Within hybrid DFT (HSE06), a GaTaO₄(100) slab (space group Pna2₁, orthorhombic) (8.4 Å thin film) is found to have a theoretical smallest direct gap of 4.172 eV.
PtPdNi₂Si₂ (space group P4mm, tetragonal) was studied in HISS, where its density of states within about 0.4 eV of the Fermi energy equals 0.103 states/eV per atom.
The point defect V_{Mo} (q = 0) (next to 2 Ir, 10 Mo and 2 Pt) in Mo₁₂Ir₂PtAl (space group Pmm2, orthorhombic) (32-atom cell, chemical potentials of the pure elements) was studied in DFT (r2SCAN), where its energy of formation equals 2.18 eV.
Within DFT (r2SCAN), YCo2P2 (space group P-3m1) is found to have a lattice parameter a of 3.715 Å and a c of 6.357 Å.